Computed values

[r2SCAN shifted to the HSE06 gap] Ga₃AlP₄ (gallium aluminum phosphide) (I-42m): long-wavelength index of refraction = 2.91, ε_∞ = 8.49, n(589 nm) = 3.16, birefringence Δn at long wavelengths = 0.000, Δn(589 nm) = 0.001, direct optical absorption onset E_onset at 1 μm⁻¹ = 3.20 eV
[r2SCAN+rVV10 shifted to the HSE06 gap] CsLaMgTe₃ (cesium lanthanum magnesium telluride) (Cmcm): long-wavelength index of refraction = 2.37, ε_∞ = 5.63, n(589 nm) = 2.60, birefringence Δn at long wavelengths = 0.117, Δn(589 nm) = 0.194, direct optical absorption onset E_onset at 1 μm⁻¹ = 2.67 eV
[r2SCAN shifted to the HSE06 gap + spin-orbit coupling] BiCuS2 (R-3m): long-wavelength index of refraction = 2.97, ε_∞ = 8.84, n(589 nm) = 3.69, birefringence Δn at long wavelengths = 0.095, Δn(589 nm) = 0.019, direct optical absorption onset E_onset at 1 μm⁻¹ = 1.92 eV
[r2SCAN shifted to the HSE06 gap] Zn3MnSe4 (P-43m): long-wavelength index of refraction = 2.44, ε_∞ = 5.93, n(589 nm) = 2.61, direct optical absorption onset E_onset at 1 μm⁻¹ = 2.47 eV, computed excess of the optical onset over the energy gap = 0.05 eV, direct optical absorption onset E_onset at 10 μm⁻¹ = 3.66 eV
[r2SCAN+rVV10 shifted to the HSE06 gap] Cs₂CaBr₄ (cesium calcium bromide) (I4/mmm): long-wavelength index of refraction = 1.68, ε_∞ = 2.83, n(589 nm) = 1.71, birefringence Δn at long wavelengths = 0.007, Δn(589 nm) = 0.007, ν_d = 36
[r2SCAN shifted to the HSE06 gap] Li₂Ca₃PuO₆ (lithium calcium plutonium oxide) (C2/m): long-wavelength index of refraction = 1.84, ε_∞ = 3.40, n(589 nm) = 1.87, birefringence Δn at long wavelengths = 0.061, Δn(589 nm) = 0.068, ν_d = 43
[r2SCAN+rVV10 shifted to the HSE06 gap] ZnIn₂F₄ (zinc indium fluoride) (P2₁/m): long-wavelength index of refraction = 2.36, ε_∞ = 5.57, n(589 nm) = 2.75, birefringence Δn at long wavelengths = 0.572, Δn(589 nm) = 0.929, direct optical absorption onset E_onset at 1 μm⁻¹ = 1.50 eV
[r2SCAN shifted to the HSE06 gap] CsRb₄F₅ (cesium rubidium fluoride) (C2/m): long-wavelength index of refraction = 1.45, ε_∞ = 2.12, n(589 nm) = 1.46, birefringence Δn at long wavelengths = 0.001, Δn(589 nm) = 0.001, ν_d = 88
[r2SCAN shifted to the HSE06 gap + spin-orbit coupling] Rb₂N₃I (P4/mbm): long-wavelength index of refraction = 1.77, ε_∞ = 3.13, n(589 nm) = 1.81, birefringence Δn at long wavelengths = 0.190, Δn(589 nm) = 0.212, ν_d = 29
[r2SCAN shifted to the HSE06 gap] AgPdAuO₄ (silver palladium gold oxide) (Imma): long-wavelength index of refraction = 3.19, ε_∞ = 10.1, n(589 nm) = 3.40, birefringence Δn at long wavelengths = 0.399, Δn(589 nm) = 0.689, direct optical absorption onset E_onset at 1 μm⁻¹ = 1.36 eV
[r2SCAN shifted to the HSE06 gap] Gd₂H₄Te (R-3m): long-wavelength index of refraction = 2.81, ε_∞ = 7.88, n(589 nm) = 3.17, birefringence Δn at long wavelengths = 0.036, Δn(589 nm) = 0.005, direct optical absorption onset E_onset at 1 μm⁻¹ = 2.42 eV
[r2SCAN+U shifted to the HSE06 gap] RbCeZn₂Br₈ (rubidium cerium zinc bromide) (R-3): long-wavelength index of refraction = 1.74, ε_∞ = 3.03, n(589 nm) = 1.77, birefringence Δn at long wavelengths = 0.015, Δn(589 nm) = 0.017, ν_d = 39